Task: estimate the r2SCAN+U result for spinel manganese ferrite [Fd-3m, no. 227].
Answer: average Bader charge of Mn 1.53 e, average Bader charge of Fe 1.89 e and average Bader charge of O -1.33 e

Q: What does r²SCAN give for Sc2GaP [Cmcm, no. 63]?
A: The DOS(E_F) is 0.47 per eV per atom.

Q: What does r²SCAN give for Y2Pt2S7 [Fd-3m, no. 227]?
A: The linear pressure coefficient of E_g is 7.0 meV/GPa, the calculated bandgap volume deformation potential α_V is -0.76 eV, the calculated direct band gap deformation potential ∂E_g,dir/∂ln V is -0.52 eV and the hydrostatic bulk modulus is 109 GPa.

Task: estimate the r2SCAN+U result for PbCrO3 [Pm-3m, no. 221].
Answer: DOS(E_F) 0.51 per eV per atom

Q: What does r²SCAN give for Ho3Ir2Ge3 [Cmcm, no. 63]?
A: The plasma energy ħω_p is 3.06 eV, the rms band velocity at the Fermi level is 4.50 ×10⁵ m/s, the product of resistivity and mean free path is 25.4 ×10⁻¹⁶ Ω m², the lowest Drude plasma frequency is 2.42 eV, the ω_p,max is 4.01 eV and the resistivity × MFP along the best axis is 17.0 ×10⁻¹⁶ Ω m².

Task: estimate the r²SCAN result for Zr5Cd3 [P4/mmm, no. 123].
Answer: electron population outside the atomic regions per formula unit 0.27

Task: estimate the HSE result for NaAgCdSe2 [P3m1].
Answer: calculated minimum vertical gap between the valence and conduction bands 0.78 eV, calculated E_gap with SO coupling 0.70 eV and calculated lowest direct bandgap including spin-orbit interaction 0.70 eV

Task: estimate the HSE result for Rb3Mg2MnCl9 [P-3m1, no. 164].
Answer: magnitude of the largest Mn magnetic moment within atomic spheres 4.48 μB

Task: estimate the r²SCAN result for Co2RuIr2 [P-3m1, no. 164].
Answer: DOS at the Fermi level (SOC included) 0.81 per eV per atom and cohesive energy including spin-orbit coupling 5.60 eV atom⁻¹

Task: estimate the r²SCAN result for MnCo4Ga3 [R-3m, no. 166].
Answer: number of 3d electrons per manganese atom in filled states 5.7, occupied Mn 3d band centre relative to E_F -2.40 eV, number of 3d electrons per cobalt atom in filled states 8.0, occupied Co 3d band centre relative to E_F -1.86 eV, number of 4s electrons per gallium atom in filled states 1.1 and occupied Ga 4s band centre relative to E_F -7.59 eV

Task: estimate the r²SCAN result for UAuSn [P6_3/mmc, no. 194].
Answer: plasma energy ħω_p 1.74 eV, rms band velocity at the Fermi level 2.96 ×10⁵ m/s, product of resistivity and mean free path 51.2 ×10⁻¹⁶ Ω m², lowest Drude plasma frequency 1.60 eV, ω_p,max 1.81 eV and resistivity × MFP along the best axis 49.4 ×10⁻¹⁶ Ω m²

Task: estimate the r²SCAN result for YbCu4Ga8 [I4/mmm, no. 139].
Answer: average Bader charge of Yb 1.35 e, average Bader charge of Cu -0.23 e and average Bader charge of Ga -0.05 e

Q: What does r²SCAN give for ordered Ta2W0.5Mo2.5 [P4/mmm, no. 123]?
A: The atomic volume is 16.5 Å³/atom.

Task: estimate the r²SCAN result for LaPd2Al2 [I4/mmm, no. 139].
Answer: interband ε_2 at 0.5 eV 70, interband ε_2 at 0.75 eV 36, interband ε_2 at 1 eV 30, interband ε_2 at 1.25 eV 25, interband ε_2 at 1.5 eV 20 and interband ε_2 at 2 eV 9.9

Q: What does r2SCAN shifted to the HSE06 gap give for RbNaV2O6 [C2/c]?
A: The n at 589 nm along the indicatrix axis 7° from the crystallographic c axis is 1.82, the refractive index at 589 nm nearly normal to the bc plane is 1.94 and the n (E ∥ b, λ = 589 nm) is 1.94.

Task: estimate the r2SCAN+U result for Ba3CeMn2O9 [P-3m1, no. 164].
Answer: average Bader volume of Ba 21.1 Å^3, average Bader volume of Ce 14.6 Å^3, average Bader volume of Mn 6.9 Å^3 and average Bader volume of O 12.3 Å^3

Q: What does r²SCAN give for CaCo2P2 [I4/mmm, no. 139]?
A: The average Bader charge of Ca is 1.38 e, the average Bader charge of Co is 0.06 e and the average Bader charge of P is -0.75 e.

Q: What does r²SCAN give for VWPt4 [P4/mmm, no. 123]?
A: The average Bader volume of V is 9.4 Å^3, the average Bader volume of W is 12.8 Å^3 and the average Bader volume of Pt is 16.9 Å^3.

Task: estimate the r2SCAN+rVV10 result for C15H15N5O3Zn [P-1, no. 2].
Answer: calculated minimum vertical gap between the valence and conduction bands 2.71 eV

Task: estimate the r²SCAN result for Hf2Co3Ir [R-3m].
Answer: ε′(633 nm) 0.62 and imaginary part of the dielectric function at 633 nm 31

Q: What does r²SCAN give for BaTaO3 [Pm-3m, no. 221]?
A: The interband ε_2 at 0.5 eV is 1.0, the interband ε_2 at 0.75 eV is 0.30, the interband ε_2 at 1 eV is 0.12, the interband ε_2 at 1.25 eV is 0.05, the interband ε_2 at 1.5 eV is 0.02 and the interband ε_2 at 2 eV is 0.30.

Task: estimate the r2SCAN+U result for CaYV2O6 [P2_1, no. 4].
Answer: calculated energy band gap 0.78 eV

Task: estimate the r²SCAN result for Ba3Au4In7 [C2/m, no. 12].
Answer: DOS(E_F) 0.55 per eV per atom

Task: estimate the r²SCAN result for MgPd2Ga8 [C2/m, no. 12].
Answer: average Bader volume of Mg 7.2 Å^3, average Bader volume of Pd 21.5 Å^3 and average Bader volume of Ga 18.8 Å^3

Task: estimate the r2SCAN+U shifted to the HSE06 gap result for Li2UPuF8 [I-4, no. 82].
Answer: refractive index at 589 nm (E ⊥ c) 1.46 and RI at 589 nm (along c) 1.33

Task: estimate the r²SCAN result for NiPd3Zn12 [P4/mmm, no. 123].
Answer: Ni 3d PDOS at E_F (states/eV/Ni atom) 0.55, Pd 4d PDOS at E_F (states/eV/Pd atom) 0.15 and Zn 3d PDOS at E_F (states/eV/Zn atom) 0.007

Task: estimate the r²SCAN result for Zr2CoAu [P4/mmm, no. 123].
Answer: 400–700 nm absorption cross section per volume of a sphere in water in the small-particle limit 17 μm²/μm³ and 700–1350 nm absorption cross section per volume of a sphere in water in the small-particle limit 6.7 μm²/μm³

Task: estimate the r2SCAN+rVV10 result for C10H10N2NaO4ReS2 [P-1].
Answer: compression modulus 18 GPa

Q: What does r²SCAN give for ternary skutterudite Rh2Ge3Se3 [R-3]?
A: The number of 4p electrons per selenium atom in filled states is 4.3 and the selenium 4p band centre (filled states only, valence band top at zero) is -3.97 eV.

Task: estimate the HSE result for ordered Sr0.5Ca0.5CeAs2 [P2/m, no. 10].
Answer: calculated energy band gap 1.07 eV

Task: estimate the r²SCAN result for Ti4RuIr3 [Fmmm].
Answer: atomic volume 14.8 Å³/atom

Q: What does r²SCAN give for Ba3InGe [C2/m]?
A: The average Bader charge of Ba is 1.05 e, the average Bader charge of In is -1.51 e and the average Bader charge of Ge is -1.63 e.